Computed values

In2MgSe4 (P-1, #2) by r2SCAN+rVV10 -> electrons per atom (filled shells, In 5s) 1.0, band centre from the valence band top (filled shells, In 5s) -5.76 eV, electrons per atom (filled shells, In 5p) 1.6, electrons per atom (filled shells, Se 4p) 4.7, band centre from the valence band top (filled shells, Se 4p) -1.91 eV
AuClF2 (Pnna, #52) by r2SCAN+rVV10 -> electrons per atom (filled shells, Au 5d) 8.8, band centre from the valence band top (filled shells, Au 5d) -3.23 eV, electrons per atom (filled shells, Cl 3p) 5.1, band centre from the valence band top (filled shells, Cl 3p) -2.96 eV, electrons per atom (filled shells, F 2p) 5.5, band centre from the valence band top (filled shells, F 2p) -2.23 eV
Cl4F2PtRb2 (I4/mmm, #139) by r2SCAN+rVV10 -> electrons per atom (filled shells, Rb 4p) 6.0, band centre from the valence band top (filled shells, Rb 4p) -8.55 eV, electrons per atom (filled shells, Pt 5d) 7.8, band centre from the valence band top (filled shells, Pt 5d) -3.22 eV, electrons per atom (filled shells, Cl 3p) 5.4, band centre from the valence band top (filled shells, Cl 3p) -1.83 eV
AgPd(SO4)2 (C2/m) by r2SCAN meta-GGA -> electrons per atom (filled shells, Ag 4d) 9.8, band centre from the valence band top (filled shells, Ag 4d) -1.20 eV, electrons per atom (filled shells, Pd 4d) 8.2, band centre from the valence band top (filled shells, Pd 4d) -3.02 eV, electrons per atom (filled shells, S 3p) 1.2, band centre from the valence band top (filled shells, S 3p) -7.24 eV